Simulation summary

Q: What does r2SCAN give for V_Cs⁰ in tetragonal CsLiMgS2 (I-4m2) (25-atom cell)?
A: The mean outward shift of the defect site's first shell of neighbours is -0.034 Å and the largest shift of a host atom is 0.209 Å.

Task: estimate the r2SCAN result for a neutral Zn vacancy (site 1 of 2) in Hg2Zn2Se3Te (R3m) (32-atom cell).
Answer: mean outward shift of the defect site's first shell of neighbours -0.083 Å and largest shift of a host atom 0.438 Å